Simulation summary

A neutral gallium interstitial in monoclinic Ga₂Ba₄O in P2₁/m (28-site supercell) was studied in r²SCAN, where its density of states within about 0.4 eV of the Fermi level equals 0.629 states/eV per atom.
Within r²SCAN, CaSc2Pt3 in P4/mmm is found to have a density of states within about 0.4 eV of the Fermi level of 0.480 states/eV per atom.
An aluminum-on-vanadium substitution in 1T-vanadium(IV) sulfide (dopant: Al, 25%) was studied in AM05, where its density of states within about 0.4 eV of the Fermi level equals 0.651 states/eV per atom, its spin polarisation near the Fermi level equals 27.61 %, its net spin moment of the cell equals 1.174 μB and its largest spin moment on one atom equals 0.438 μB.
Within GAM, a mercury-on-zinc substitution (site 2 of 3) in monoclinic Zn₉Mg₂Ca in C2/m (1 of 27 replaced) is found to have a density of states within about 0.4 eV of the Fermi level of 0.277 states/eV per atom.